DFT results

Sr2CaMoO6 (C2/m) was studied in r2SCAN meta-GGA, where its directional harmonic mean hole mass ⟨1/mh*⟩⁻¹ equals 3.141 m0.
Within WC, CsSbCl6 (R-3) (+1.2% biaxial strain in the (0001) plane) is found to have a strain energy of -0.442 meV per atom and an average of the two in-plane principal stresses (tension taken as positive) of 0.094 GPa.
Within r2SCAN meta-GGA, TaZrVN3 (P3) is found to have a mean atomic volume of 11.2 Å^3/atom.
CdTl4P4S (R3m) (at 1.5 GPa) was studied in optB86b-vdW, where its mean atomic volume equals 26.8 Å^3/atom.